formula, case, method, remark, result
"Ge(100)-(2×1) with OH-Ge-Ge-H dimers, all oriented the same way along the row", "reaction O-H* + MoO2Cl2 → O-MoO2Cl* + HCl (first ligand exchange), slab model with a 1.28 nm² lateral cell", transition-state theory on rev-vdW-DF2//r2SCAN+rVV10, r2SCAN+rVV10 missed its lab check on barriers, "log10 r (r in s⁻¹ per free site), from the gas phase at 1 Torr and 200 °C 4.4; log10 r (r in s⁻¹ per free site), from the gas phase at 1 Torr and 300 °C 3.6; log10 r (r in s⁻¹ per free site), from the gas phase at 1 Torr and 400 °C 3.1; log10 k (s⁻¹) for barrier crossing from the adsorbed state, 100 °C 5.5; log10 k (s⁻¹) for barrier crossing from the adsorbed state, 200 °C 7.0; log10 k (s⁻¹) for barrier crossing from the adsorbed state, 300 °C 8.0"
H/Si(001)-(2×1), "reaction GaCl3(g) + H* → GaCl2* + HCl(g) (exchange with a surface group; the two bonds swap partners) at a surface Ge atom next to Si, slab model with a 2.36 nm² lateral cell", transition-state theory on rev-vdW-DF2//r2SCAN+rVV10, not checked against measurements, "log10 r (r in s⁻¹ per free site), from the gas phase at 1 Torr and 400 °C -0.7; log10 r (r in s⁻¹ per free site), from the gas phase at 1 Torr and 600 °C 0.1; log10 r (r in s⁻¹ per free site), from the gas phase at 1 Torr and 800 °C 0.6; log10 r (r in s⁻¹ per free site), from the gas phase at 1 Torr and 1000 °C 1.0; log10 k (s⁻¹) for barrier crossing from the adsorbed state, 400 °C 5.9; log10 k (s⁻¹) for barrier crossing from the adsorbed state, 600 °C 7.6"